{"compound": "FeMn3Si4", "space_group": "R3, rhombohedral", "method": "LDA", "average DOS within approximately ±0.4 eV of the Fermi level [states/eV per atom]": 0.957, "spin polarisation in the vicinity of the Fermi level [%]": -8.84, "maximum local spin moment [μ_B]": 0.439}
{"compound": "IrPtSi4", "space_group": "Fddd", "method": "r2SCAN+SOC", "average DOS within approximately ±0.4 eV of the Fermi level [states/eV per atom]": 0.202}
{"compound": "Sc5As2Se2", "space_group": "Cmce, orthorhombic", "method": "rev-vdW-DF2", "average DOS within approximately ±0.4 eV of the Fermi level [states/eV per atom]": 0.785}
{"compound": "HfCo3Al2", "space_group": "P-3m1", "system": "Ga substituting for Co (next to 4 Al and 4 Hf), 1 in 18", "method": "r2SCAN", "average DOS within approximately ±0.4 eV of the Fermi level [states/eV per atom]": 0.415, "spin polarisation in the vicinity of the Fermi level [%]": 19.25, "M_tot per cell [μ_B]": 9.326, "maximum local spin moment [μ_B]": 0.988}
{"compound": "RuNb3Ta", "space_group": "Cm, monoclinic", "method": "r2SCAN+D3(BJ)", "average DOS within approximately ±0.4 eV of the Fermi level [states/eV per atom]": 0.650}
{"compound": "Nb4AsP3", "space_group": "Cm", "system": "C substituting for As (site 1 of 2), 1 in 4", "method": "HISS", "remark": "doubtful: the average over energy may be far from the value at the Fermi level itself, and can even change the other way", "average DOS within approximately ±0.4 eV of the Fermi level [states/eV per atom]": 0.183}
{"compound": "In2Pt4HfSc", "space_group": "P-6m2, hexagonal", "method": "rev-vdW-DF2", "average DOS within approximately ±0.4 eV of the Fermi level [states/eV per atom]": 0.513}
{"compound": "Al2PtCo2IrMn2", "space_group": "P-4m2, tetragonal", "method": "LDA", "average DOS within approximately ±0.4 eV of the Fermi level [states/eV per atom]": 0.464, "spin polarisation in the vicinity of the Fermi level [%]": 53.31, "maximum local spin moment [μ_B]": 3.189}
{"compound": "Cr3Ir", "space_group": "Pm-3n", "method": "LDA", "average DOS within approximately ±0.4 eV of the Fermi level [states/eV per atom]": 1.396}
{"compound": "Ru2PtAg", "space_group": "Cm", "method": "r2SCAN", "average DOS within approximately ±0.4 eV of the Fermi level [states/eV per atom]": 0.834}
{"compound": "Bi2In2Te5", "space_group": "P-3m1, trigonal", "method": "r2SCAN+rVV10", "remark": "doubtful", "average DOS within approximately ±0.4 eV of the Fermi level [states/eV per atom]": 0.337}
{"compound": "Ru10CrV", "space_group": "P1, triclinic", "method": "SOGGA", "average DOS within approximately ±0.4 eV of the Fermi level [states/eV per atom]": 0.900, "energy of mixing ΔE_mix (reference states: CrRu5 and VRu5, both in space group Cm) [meV atom⁻¹]": 0.017}
{"compound": "Hg4Ni", "space_group": "Im-3m, cubic", "system": "neutral antisite mercury on the nickel sublattice, periodic cell with 25 atoms", "method": "HSE06", "average DOS within approximately ±0.4 eV of the Fermi level [states/eV per atom]": 0.215}
{"compound": "VTi2Zr2N5", "space_group": "R-3m, rhombohedral", "method": "SG4", "average DOS within approximately ±0.4 eV of the Fermi level [states/eV per atom]": 0.497}
{"compound": "Co2AgZn9", "space_group": "P4/mmm", "method": "r2SCAN+rVV10", "average DOS within approximately ±0.4 eV of the Fermi level [states/eV per atom]": 0.411}
{"compound": "MoNb2Ta2P5", "space_group": "P-6m2, hexagonal", "system": "substitutional lead on the tantalum site, sublattice concentration 1/6", "method": "PBEsol", "average DOS within approximately ±0.4 eV of the Fermi level [states/eV per atom]": 0.347}
{"compound": "BaSrZn2SiSn", "space_group": "P3m1, trigonal", "system": "neutral missing zinc atom (next to 3 Sn), periodic cell with 24 atoms", "method": "r2SCAN+SOC", "average DOS within approximately ±0.4 eV of the Fermi level [states/eV per atom]": 0.258}
{"compound": "Al5Ru", "space_group": "I4/mcm, tetragonal", "method": "LDA", "average DOS within approximately ±0.4 eV of the Fermi level [states/eV per atom]": 0.460}
{"compound": "Fe3Co2Ga3", "space_group": "R3m", "method": "vdW-DF2", "average DOS within approximately ±0.4 eV of the Fermi level [states/eV per atom]": 0.828, "maximum local spin moment [μ_B]": 2.451}
{"compound": "delta-WC", "method": "HSE06", "average DOS within approximately ±0.4 eV of the Fermi level [states/eV per atom]": 0.099}
{"compound": "Hg2PoTe", "space_group": "P4/mmm", "system": "Sn substituting for Po, 1 in 8", "method": "N12", "average DOS within approximately ±0.4 eV of the Fermi level [states/eV per atom]": 0.575}
{"compound": "B2 InRh", "method": "SOGGA", "average DOS within approximately ±0.4 eV of the Fermi level [states/eV per atom]": 0.514}
{"compound": "NiAs-type SnPt", "system": "substitutional manganese on the platinum site, with 6.25% manganese", "method": "PBEsol", "average DOS within approximately ±0.4 eV of the Fermi level [states/eV per atom]": 0.403, "spin polarisation in the vicinity of the Fermi level [%]": -5.22, "M_tot per cell [μ_B]": 2.567, "maximum local spin moment [μ_B]": 2.845}
{"compound": "W4TaS9Te", "space_group": "R3m, rhombohedral", "system": "neutral fluorine in an interstitial position, periodic cell with 45 atoms", "method": "rev-vdW-DF2", "remark": "doubtful: the cells may differ in a second way, such as a distortion that only some of them made, so their differences needn't come from the stated change", "average DOS within approximately ±0.4 eV of the Fermi level [states/eV per atom]": 0.197}
{"compound": "Al3AgSc4", "space_group": "Pmmm, orthorhombic", "system": "neutral missing aluminum atom (site 1 of 2), periodic cell with 32 atoms", "method": "r2SCAN", "average DOS within approximately ±0.4 eV of the Fermi level [states/eV per atom]": 0.681}
{"compound": "SnGa3Ag12", "space_group": "P4/mmm, tetragonal", "system": "neutral antisite silver on the gallium sublattice (site 1 of 2), periodic cell with 32 atoms", "method": "PBEsol", "remark": "doubtful", "average DOS within approximately ±0.4 eV of the Fermi level [states/eV per atom]": 0.333}
{"compound": "Ir5Cr", "space_group": "P4/mmm, tetragonal", "system": "substitutional ruthenium on the iridium site (site 2 of 3), sublattice concentration 1/45", "method": "MS-PBEl", "average DOS within approximately ±0.4 eV of the Fermi level [states/eV per atom]": 0.908}
{"compound": "NbTiHf2Si8", "space_group": "Pm, monoclinic", "method": "v2-sregTM", "average DOS within approximately ±0.4 eV of the Fermi level [states/eV per atom]": 0.364}
{"compound": "AlTa2W5", "space_group": "Pm", "method": "HSE06", "average DOS within approximately ±0.4 eV of the Fermi level [states/eV per atom]": 0.448}
{"compound": "Ru2NdSi2", "space_group": "I4/mmm, tetragonal", "observed": "ordered moment 3.23 μB (for Nd)", "method": "PBEsol", "average DOS within approximately ±0.4 eV of the Fermi level [states/eV per atom]": 1.518, "spin polarisation in the vicinity of the Fermi level [%]": 66.90, "maximum local spin moment [μ_B]": 2.960}
{"compound": "ZnK3F6", "space_group": "I4/m, tetragonal", "method": "HSEsol", "average DOS within approximately ±0.4 eV of the Fermi level [states/eV per atom]": 0.378}
{"compound": "Hf5Si3", "space_group": "P6_3/mcm, hexagonal", "system": "substitutional ruthenium on the hafnium site (8-fold site), sublattice concentration 1/20", "method": "HSE06", "average DOS within approximately ±0.4 eV of the Fermi level [states/eV per atom]": 0.417}